First-principles data

Calculations on P impurity at the hcp Ru (20-21)[1-210] symmetric tilt GB (substituting for Ru, 4.18 solute atoms per nm²) with r2SCAN yield a shortest phosphorus-ruthenium distance of 2.29 Å, a minimum P-P distance of 2.70 Å, a Bader charge on the phosphorus solute of -0.19 e and an extra boundary-normal displacement of the grains compared with the clean boundary (positive = expansion) of -0.13 Å.